Simulation summary

* Ti6CN (P-31c): DFT (r2SCAN) mean on site force constant (Ti) 173 N/m, mean on site force constant (C) 225 N/m, mean on site force constant (N) 233 N/m
* AgAlSeS (#9): DFT (r2SCAN) mean on site force constant (Ag) 45 N/m, mean on site force constant (Al) 185 N/m, mean on site force constant (Se) 139 N/m, mean on site force constant (S) 152 N/m
* NiMnS4 (#12): r²SCAN+rVV10 mean on site force constant (Ni) 234 N/m, mean on site force constant (Mn) 198 N/m, mean on site force constant (S) 139 N/m
* Ag2Cr2TiS6 (#162): DFT (r2SCAN) mean on site force constant (Ag) 30 N/m, mean on site force constant (Cr) 167 N/m, mean on site force constant (Ti) 107 N/m, mean on site force constant (S) 128 N/m
* RbLiMoO4 (Cc): DFT (r2SCAN) mean on site force constant (Rb) 31 N/m, mean on site force constant (Li) 82 N/m, mean on site force constant (Mo) 1005 N/m, mean on site force constant (O) 257 N/m
* Ba2CdS3 (#62): r²SCAN+rVV10 mean on site force constant (Ba) 72 N/m, mean on site force constant (Cd) 102 N/m, mean on site force constant (S) 85 N/m
* Ba2NdAlO5 (#4): DFT (r2SCAN) mean on site force constant (Ba) 95 N/m, mean on site force constant (Nd) 224 N/m, mean on site force constant (Al) 440 N/m, mean on site force constant (O) 163 N/m
* Cs2Mn3S4 (#72): r²SCAN+rVV10 mean on site force constant (Cs) 33 N/m, mean on site force constant (Mn) 122 N/m, mean on site force constant (S) 110 N/m
* KAsOF4 (#14): DFT (r2SCAN) mean on site force constant (K) 35 N/m, mean on site force constant (As) 750 N/m, mean on site force constant (O) 309 N/m, mean on site force constant (F) 170 N/m
* ordered BaI1.5Br0.5 (#12): r²SCAN+rVV10 mean on site force constant (Ba) 59 N/m, mean on site force constant (I) 36 N/m, mean on site force constant (Br) 43 N/m
* Ag2PdCr2S6 (#12): DFT (r2SCAN) mean on site force constant (Ag) 77 N/m, mean on site force constant (Pd) 296 N/m, mean on site force constant (Cr) 190 N/m, mean on site force constant (S) 156 N/m
* Ga4SnO8 (#12): DFT (r2SCAN) mean on site force constant (Ga) 319 N/m, mean on site force constant (Sn) 461 N/m, mean on site force constant (O) 255 N/m